Computed values

Crystal	Symmetry	Theory	Remark	Energy of mixing from ZnZrO3 and ZnTiO3 in the C2/m structure [meV/atom]
Zn2ZrTiO6	C2/m	MACE-MPA-0+D3(BJ) (machine-learned potential)	doubtful: the cell and its end members may not have kept one structure	14.75